Computed values

clean (100) surface of TiN, reaction SiMe3(OMe) → SiMe3* + OMe* (SiMe3(OMe) = methoxytrimethylsilane), surface cell area 1.16 nm², p = 10 Pa
functional: transition-state theory on rev-vdW-DF2//r2SCAN+rVV10
remark: this method missed its lab check on sticking probabilities; a higher saddle may lie on the way; no saddle was found; the path is probably at a poor site
log10 of the forward rate per site in s⁻¹, ignoring the reverse reaction (250 °C): 2.8

bare W(110), reaction HfCp2Cl2 → Hf(C5H5)2Cl* + Cl* (HfCp2Cl2 = dichlorobis(cyclopentadienyl)hafnium) at a full inhibitor layer of butanethiol (bound by BuSH → C4H9* + S* + ½ H2; 2.7 per nm²), less one molecule per cell,, 1.48 nm² cell, gas at 10 Pa
functional: transition-state theory on r2SCAN+rVV10
remark: not checked against measurements; the inhibitors move aside, over an unknown barrier; with estimated vibrations
log10 of the forward rate per site in s⁻¹, ignoring the reverse reaction (250 °C): 4.1

bare cobalt(0001), reaction AlMe2(OiPr) → AlMe(OiPr)* + Me* (AlMe2(OiPr) = isopropoxodimethylaluminium), surface cell area 0.84 nm², p = 10 Pa
functional: transition-state theory on optB88-vdW//r2SCAN+rVV10
remark: r2SCAN+rVV10 missed its lab check on sticking probabilities; no saddle was found
log10 of the forward rate per site in s⁻¹, ignoring the reverse reaction (250 °C): 4.3

methylated amorphous SiO2 with 2.8 Si-CH3/nm² and 1.4 OH/nm² (model of SiOCH), reaction O-H* + Mo(C6H6)2 → O-Mo(C6H6)(C6H6·H)*, surface cell area 1.45 nm², p = 10 Pa
functional: transition-state theory on HSE06-D3(BJ)//r2SCAN+rVV10
remark: r2SCAN+rVV10 missed its lab check on sticking probabilities; a lower path may exist; a structure isn't fully relaxed; one patch of a glass that a learned potential made; the slab may have a lower form
log10 of the forward rate per site in s⁻¹, ignoring the reverse reaction (250 °C): -8.0

bare Mo(110), reaction HfI4 → HfI3* + I*, 1.12 nm² cell, gas at 10 Pa
functional: transition-state theory on r2SCAN+rVV10
remark: this method missed its lab check on sticking probabilities; no saddle was found; the path is probably at a poor site
log10 of the forward rate per site in s⁻¹, ignoring the reverse reaction (250 °C): 3.9

amorphous Si3N4 with 4.3 NH2 and 4.3 NH per nm², reaction MeSO3H → CH3SO3* + H* (MeSO3H = methanesulfonic acid), 1.16 nm² cell, gas at 10 Pa
functional: transition-state theory on HSE06-D3(BJ)//r2SCAN+rVV10
remark: r2SCAN+rVV10 missed its lab check on sticking probabilities; its edge-sharing tetrahedra may be unusually reactive; no saddle was found; one patch of a glass that a learned potential made; the slab has a lower form
log10 of the forward rate per site in s⁻¹, ignoring the reverse reaction (250 °C): 4.4

bare C54 TiSi2(001) surface, reaction Ru(tmm)(CO)3 → Ru(tmm)(CO)2* + CO* (Ru(tmm)(CO)3 = tricarbonyl(trimethylenemethane)ruthenium) at a full inhibitor layer of 3-hexyne (bound by hexyne → C6H9* + H*; 2.6 per nm²), less one molecule per cell,, surface cell area 1.57 nm², p = 10 Pa
functional: transition-state theory on rev-vdW-DF2//r2SCAN+rVV10
remark: not checked against measurements; the slab has a lower form; with estimated vibrations
log10 of the forward rate per site in s⁻¹, ignoring the reverse reaction (250 °C): 4.2